DFT results

Calculations on monoclinic AsSe₂ [C2/m] (P = 4 GPa) with HSE06+D3(BJ) yield a calculated bandgap energy of 0.8 eV.